r2SCAN-L gives Sn incorporated on the Sb sublattice in Sc4C2SbP [P-6m2, No. 187] (1/4 substitution) (remark: doubtful: it includes the strain energy of another functional's geometry) an energy of substitution of 0.27 eV. MACE-MPA-0 (machine-learned potential) gives neutral In on the Mg site in MgIn2GeO6 [R3, No. 146] (vs. pure elements, 40 atoms/cell) a ΔE_f of 3.19 eV. r²SCAN predicts that YNbN2 [P63/mmc, No. 194] has a unit-cell parameter a of 3.188 angstrom and a cell parameter along the c axis of 11.06 angstrom. LAK gives a neutral O interstitial in Zr4C2SbAs [P-6m2] (32-atom cell) a density of states within about 0.4 eV of the Fermi energy of 0.379 states/eV per atom. GGA-PBEsol gives a neutral Mg vacancy defect (next to 3 Ga, 3 In and 8 Mg) in Mg7In2Ga [P3m1, No. 156] (supercell size: 40 atoms) a density of states within about 0.4 eV of the Fermi energy of 0.361 states/eV per atom. r²SCAN gives a (110)-oriented surface of AuAgIn [I4mm, No. 107] (slab thickness = 12.6 Å) a workfunction of 4.49 eV. MS-PBEl gives a neutral H interstitial in CsKSeF6 [P312, No. 149] (vs. pure elements, 27 atoms/cell) (remark: doubtful: it includes the strain energy of another functional's geometry) a ΔE_f of 2.41 eV. HISS+SOC gives the (100) surface of CdHg2SeTe2 [Cmc21] (20.2 Å film) a conduction band minimum below the vacuum level of 4.50 eV. vdW-DF3-opt2 gives a (10-10)-oriented surface of TiNb2Ru3 [P-3m1, No. 164] (slab thickness = 7.6 Å) a workfunction of 4.15 eV. RS-DDH predicts that Sb incorporated on the Te sublattice in SrAgTeF [P4/nmm, No. 129] (1/8 substitution) (remark: doubtful) has a total spin magnetic moment of the cell of 1 μ_B. GGA-PBEsol predicts that a (001) slab of ZrAuAl2 (ca. 13 Å thick, in the ordered crystal's own setting, outermost Al sites occupied by Ga) has a workfunction of 4.42 eV. r²SCAN predicts that a neutral Sn vacancy in MgGaSnN3 [Cc] (36-atom cell) has a computed width of the largest electronic gap close to E_F of 0.268 eV and a computed energy gap between occupied and unoccupied states of 0.212 eV.